Compound & System & Theory & Remark & ¹¹B isotropic HFCC [MHz] & b(¹¹B) (A∥ = a + 2b) [MHz] \\
\hline
hexagonal boron nitride & H in an interstitial position complexed with a vacant B site (H_i–Va_B), at the measured lattice, charge -1, spin 1/2, about C2v symmetry, nucleus: B with 3 N at 1.39 to 1.47 Å, 1.39 Å from the atom with the most spin, mean of 2 alike & r²SCAN on HSE06 geometries & in a test radical the isotropic part was over 25% off the all-electron value & -12.5 & 3.16 \\